Simulation summary

Compound  Space group  System  Theory  Result
In2Pt3Sb  Cmcm  -  PBEsol  Debye characteristic temperature from elastic data 214.1 K
BaCaGe2Rh2  P4mm  As-on-Ge substitution (site 2 of 2), 1 in 8  r2SCAN  substitution energy -0.5 eV